At the rev-vdW-DF2 level, atomic Cl adsorbed on Al/Ni-terminated NiAl(110) precovered with 12.8 Al per nm² (0.94 nm² cell) (remark: the surface itself rearranges) shows a nearest-neighbour Cl_ads–Al_surf distance of 2.13 angstrom.

At the r²SCAN on HSE06 geometries level, the point defect Pt(Ti) in rutile (TiO₂) (charge -1, spin 1/2, about D2h symmetry, nucleus: O with 3 Ti at 1.95 Å, 4.55 Å from the atom with the most spin, mean of 2 alike) shows an oxygen-17 quadrupole coupling constant (QCC) of 1.17 MHz and a net spin within the atom's Voronoi cell of 0.007 electrons.

At the r²SCAN + one-dimensional multiphonon theory with HSE06 coupling level, a Se(As)-V(As) pair in ZB GaAs (total magnetic moment 1 μB for q = -1 and 0 μB for q = -2, metastable configuration at q = -1) (remark: one charge is never the lowest (negative U); the same atoms are lower as another defect; it has rearranged away from the named sites; other routes probably dominate; depends on where the coupling is taken; such values missed their lab check badly, and real capture can be far faster) shows a direct non-radiative multiphonon capture cross-section for electrons at room temperature, defect initially in charge state -1 of 1.1e-23 cm².

At the HISS level, the V_O+H complex in a-InSnO with In:Sn = 5:1 (site-averaged) (remark: a learned potential made the glass; not checked against measurements; some of its traps are shallow in r2SCAN, and may ionise in a larger cell; leaves out sites that trap nothing; at some sites another trap is over 1 eV lower) shows a (+1/−1) thermodynamic transition level below the conduction band edge of -0.91 eV and a position of the +1/-1 charge-state transition below the conduction band bottom, once each charge state has taken any downhill hop of -1.05 eV.